compound, symmetry, system, theory, result
SrCaAu2Zn2, P-3m1, "(11-20) surface, 4.5 Å film", HSE06, calculated electronic band gap 0.00 eV
Ag3Cu3Al, R3m, "In substituting for Ag (site 3 of 3), 1 in 12", HSE06, energy of substitution -0.31 eV